Calculated properties

Al6GaN3As4 (R3m) by DFT (PBEsol) -> mean atomic volume 17.1 Å³ per atom
SnCu3 (P63/mmc), (0001)-plane biaxial strain: -1% by hybrid DFT (HSE06) -> lowest optical-branch frequency at the BZ center (negative for an imaginary mode) 90.70 cm^-1
strontium hexafluorotitanate (R-3m), (0001)-plane biaxial strain: -1.5% by MACE-MPA-0 (machine-learned potential) -> mean atomic volume 13.6 Å³ per atom
Ga4N2PAs (I-42m) by HISS -> mean atomic volume 15.6 Å³ per atom